compound	symmetry	case	functional	remark	result
a-InGaZnO (In:Ga:Zn = 2:3:1)	-	O atom (bonded to 1 In, 1 Ga and 1 Zn; 3.42 Å from the defect) at interstitial H (charge -1; as H on metal; nearest metals Ga at 1.7 Å, Zn at 1.7 Å, Ga at 2.5 Å, In at 3.5 Å and In at 3.6 Å)	r2SCAN	such values missed their lab check; a learned potential made the glass; usually not the lowest form at this charge; includes a lasting rearrangement of the glass	quadrupole coupling C_Q of ¹⁷O 5.72 MHz; field-gradient asymmetry η 0.28
monoclinic HfO2	P21/c	Ti on Hf's site next to interstitial N, charge 0, spin 1/2, about C1 symmetry, nucleus: O with 1 Ti at 2.04 Å and 2 Hf at 2.04 Å, 2.61 Å from the atom with the most spin	r²SCAN on HSE06 geometries	this charge is never the stable one; in a test radical the isotropic part was over 25% off the all-electron value	isotropic ¹⁷O hyperfine coupling a -8.67 MHz; axial ¹⁷O hyperfine coupling b (A∥ = a + 2b) -4.46 MHz
Si(110) surface with each topmost Si atom bonded to one H atom	-	etch step H2O2(g) → H2O (near the surface, with no covalent bond to it) + O (on the site's own Si and its neighbour Si), with the surface's Si-Si parted (the first reaction of H2O2 near the Si-Si back bond of (*Si)(*SiH)SiF2; once the site has reacted with 1 HF), 1.25 nm² cell	HSE06-D3(BJ)//r²SCAN+rVV10	not checked against measurements	adsorption energy before reaction (negative if bound) -0.28 eV; reaction energy (from the separated reactants to the product) -5.47 eV
Ga-Zn-O in the amorphous phase (Ga:Zn at. ratio 2:1)	-	O atom (bonded to 2 Ga and 1 Zn; 2.65 Å from the defect) at an O vacancy holding two H (charge 0; as two H on metals; the missing O was bonded to 3 Ga; nearest metals Ga at 1.8 Å, Ga at 2.1 Å, Ga at 2.2 Å, Zn at 3.4 Å and Ga at 3.5 Å)	LAK on r²SCAN geometries	such values missed their lab check; a learned potential made the glass	quadrupole coupling C_Q of ¹⁷O 5.05 MHz
Br-adsorbed Rh(111) (θ = 1.3 Br/nm², initially adsorbate-free surface)	-	0.75 nm² cell	r²SCAN+rVV10	from a provisional projection; its electronic state is in doubt; r2SCAN+rVV10's magnetism here may be an artefact	mean Br-Rh ICOHP (added Br bonded to 3 Rh, in an fcc hollow) -1.79 eV; mean Br-Rh bond order ICOBI (added Br bonded to 3 Rh, in an fcc hollow) 0.28
zinc-blende gallium monophosphide	-	complex of a missing Ga atom and O incorporated on the P sublattice (v_Ga–O_P), charge 0, C3v symmetry, local vibrational mode: the highest of 2, 2-fold degenerate	RPBE at r²SCAN's lattice	-	harmonic wavenumber (64-site cell, one k-point) 422 cm-1
aqueous-phase hydrolysis of the Si-N linkage by H3O⁺ in the SiF3-N(CH3)SiH3 cluster representing SiCN	-	3 further explicit waters, etchant at 1 mol/L, associative path	PBE0-D3(BJ)/SMD//B3LYP-D4	this method missed its lab check; the change with temperature is unreliable; ωB97M-V's Si-N barriers are far below those from measured etch rates	log10 of the Eyring rate per bond in s⁻¹ (80 °C, 1 mol/L of etchant) 2.3; log10 of the Eyring rate per bond in s⁻¹ (160 °C, 1 mol/L of etchant) 2.3
a-InGaZnO (In:Ga:Zn = 3:2:1)	-	O atom (bonded to 3 In and 1 Zn; 3.16 Å from the defect) at interstitial H (charge -1; as H on metal; nearest metals In at 1.8 Å, Zn at 2.1 Å, Ga at 2.7 Å, Zn at 3.1 Å and Ga at 3.5 Å)	HSE06 on r²SCAN geometries	such values missed their lab check; a learned potential made the glass; usually not the lowest form at this charge	quadrupole coupling C_Q of ¹⁷O 2.53 MHz
ferroelectric o-phase (Pca21) Hf0.5Zr0.5O2 (001) layer between two grounded Ti-terminated TiN (111) contacts	-	8 cation planes thick, ordered alloy, rock-salt TiN strained to fit the film, abrupt single-domain model, polarization counted from cubic fluorite, with 1/2 H added for each outermost cation at its top interface, polarized away from the top interface	r²SCAN+rVV10	not checked against measurements; the film became distorted at an interface	out-of-plane polarization in the film's middle as a share of the bulk's 89 %
low-cristobalite SiO2(101) (single-silanol coverage: 4.9 nm⁻²)	-	band of the bend of OH bonded to Hf and Si (mixed with the torsion of OH bonded to B; the lower in wavenumber of 2 such; one mode per cell) at the reacting site after the step B-O-H* + Hf(NMe2)4 → B-O-Hf(NMe2)3* + HNMe2 (earlier: BCl3 binds at O-H and loses Cl as HCl, then H2O replaces the grafted group's Cl with OH, releasing HCl (twice)), 1.6 nm² cell	r²SCAN+rVV10	not checked against measurements; the product may have lower forms; less sure, as it couples to atoms that were held	infrared intensity (per cell, field normal to the surface) 31 km/mol
aqueous conversion of [In(CN)(H2O)5]²⁺ (octahedral, singlet, ligand bound by 1 C) to [In(CN)(H2O)6]²⁺ (pentagonal bipyramidal, singlet, ligand bound by 1 C)	-	balanced by liquid water; ligand, in any protonation state: cyanide	PBE0-D3(BJ)/SMD//B3LYP-D4 with no outer waters	not checked against measurements	standard Gibbs energy change at 25 °C 22.1 kJ/mol
In-Ga-O in the amorphous phase (In:Ga at. ratio 2:1)	-	In atom (bonded to 5 O; 3.82 Å from the defect) at interstitial H (charge -1; as H on metal; nearest metals In at 2.0 Å, In at 2.0 Å, Ga at 3.0 Å, Ga at 3.2 Å and In at 3.5 Å)	r2SCAN	not checked against measurements; a learned potential made the glass; usually not the lowest form at this charge; includes a lasting rearrangement of the glass; without the cell's charged background, about 0.2 eV higher per unit of positive charge; with the core hole its sign may differ	initial-state In 1s binding-energy shift (relative to its element's mean in the defect-free film) -0.02 eV; initial-state In 1s binding-energy shift (relative to the same atom without the defect) 0.07 eV
β-Si3N4(0001) with 6.0 NH2 and 6.0 NH per nm²	-	band of the N-H stretch of weakly hydrogen-bonded NH bonded to two Si (one mode per cell) at the reacting site before the step N-H* + N-HfCl3* → (N)2HfCl2* + HCl (earlier: HfCl4 binds at N-H and loses Cl as HCl), 1.5 nm² cell	PBEsol	not checked against measurements	infrared intensity (per cell, field normal to the surface) 15 km/mol
single Ga atom on freestanding pristine monolayer PtSe2 in the 1T phase	-	-	rev-vdW-DF2 on r²SCAN+rVV10 geometries	the same calculation in r2SCAN+rVV10 missed its lab check; may not be converged; at its deepest site the atom has taken the place of one Pt, which it pushed off	binding energy (at its deepest site, against the free atom, positive if bound) 2.38 eV
bare hexagonal La2O3(0001)	-	Mo atom (in F5Mo; bonded to 5 F, and to O of the surface) of reacted MoF6 (split into F5MoO (with O from the slab, on La) and F (on La)), coverage 0.83 per nm²	r²SCAN on r²SCAN+rVV10 geometries	other products may be lower; a little less sure, as it converged slowly	Bader charge of Mo (with the core hole, counting its charge) 2.62 e; adsorbate's gain of Bader electrons with the core hole (which overstates the charge transfer) 1.14
Ta4N3	I4/mmm	Fe on N's site, vacancy-ordered rock-salt structure, the lowest of the inequivalent sites	PBEsol on r²SCAN geometries	not checked against measurements	solution energy (against bulk Fe and N2) 5.74 eV
TiO2-terminated (001) face of tetragonal SrTiO3, bare to begin with, after each of 5.0 O per nm² is replaced by 2 F	-	1.21 nm² cell	r²SCAN+rVV10	a rebuilt layer, which a real surface needn't reach; the slab may be too thin	mean Bader charge before the modification (surface Ti bonded to 3 F of the added atoms) 2.29 e; mean Bader charge after the modification (surface Ti bonded to 3 F of the added atoms) 2.36 e; mean length of the intact back bonds to O before the modification (surface Ti bonded to 3 F of the added atoms) 1.916 Å; mean length of the intact back bonds to O after the modification (surface Ti bonded to 3 F of the added atoms) 1.853 Å
Ga-Zn-O in the amorphous phase (Ga:Zn at. ratio 1:5)	-	O atom (bonded to 1 Ga and 3 Zn at 1.84 to 2.22 Å), defect-free, quenched sample 6	r2SCAN	such values missed their lab check; a learned potential made the glass	quadrupole coupling C_Q of ¹⁷O 1.47 MHz; field-gradient asymmetry η 0.24
Al diffusion along the Σ13 (431)[-111] symmetric tilt grain boundary in bcc Mo	-	-	PBEsol	the same calculation in r2SCAN missed its lab check	activation energy including any defect formation (along [-111]) 2.51 eV; activation energy including any defect formation (along [2-57]) 2.84 eV; activation energy in the easiest direction minus the bulk's -1.76 eV; activation energy in the easiest direction minus the bulk's, plus the segregation energy -1.86 eV
a shorted capacitor of polar (Pca21) ZrO2 (001) between W(110) electrodes	-	8 cation planes thick, bcc W strained to fit the film, abrupt single-domain model, polarization counted from cubic fluorite, with 1/2 H added for each outermost cation at its top interface, polarized away from the top interface	RPBE on r²SCAN+rVV10 geometries	not checked against measurements	out-of-plane electric field in the film (negative if it opposes the polarization) 2.0 MV/cm
oxygen vacancy in amorphous In–Ga–O (In:Ga = 1:1)	-	180-atom sample no. 6	DD-PBE0 + transition-state theory with r²SCAN prefactors	a learned potential made the glass; not checked against measurements	log10 of the diffusivity's Arrhenius prefactor in cm²/s (charge +2, 100 to 400 °C) 0.0
HfZrO4	Pc	Cr on Hf's site, net spin 2 μB at charge 0 and 3 μB at charge -1	r²SCAN + one-dimensional multiphonon theory with HSE06 coupling	such values missed their lab check badly, and real capture can be far faster	direct multiphonon capture cross-section at 300 K (electron capture at charge 0) 4e-22 cm²
a-InGaZnO (In:Ga:Zn = 5:1:3)	-	In atom (with a share of the trapped electrons; neighbours O at 2.17, 2.20, 2.34, 2.41 and 2.56 Å; nearest metal In at 3.03 Å; 1.94 Å from the defect) at an O vacancy (charge 0; the missing O was bonded to 2 In, 1 Ga and 1 Zn; nearest metals In at 1.7 Å, In at 1.9 Å, Zn at 2.6 Å, Ga at 3.2 Å and Ga at 3.3 Å)	r2SCAN	such values missed their lab check, which had only other elements; a learned potential made the glass	quadrupole coupling C_Q of ¹¹⁵In -190 MHz; field-gradient asymmetry η 0.67
GeO2 on (001) germanium	-	O atom (bonded to 2 Ge at 1.73 to 1.80 Å with an angle of 140°; 3.7 Å from the defect's centre; 1.8 Å into the amorphous GeO2 from the interface) at a Ge dangling bond (backed by three Ge) (charge -1; 0.6 Å into the Ge from the interface) in a stack	r²SCAN ΔSCF on HSE06 geometries	atoms' shifts narrowly missed their lab check; one small model of the interface	core-level O 1s binding-energy shift (relative to the same atom without the defect) -0.45 eV